Simulation summary

1. C14H16N2O6Zn (P-1): r2SCAN+rVV10 bulk modulus B 15 GPa